formula  system  functional  Born effective charge Z* of Cr (average) [e]  Born effective charge Z* of Hf (average) [e]  Born effective charge Z* of O (average) [e]
Cr-doped polar orthorhombic HfO2 (Pca2₁) with Cr on 12.5% of cation sites and charge-compensating vacancies on 3.12% of O sites  cell and ions relaxed to zero stress, single Hf28Cr4O62 SQS cell  r2SCAN+rVV10  3.37  5.17  -2.55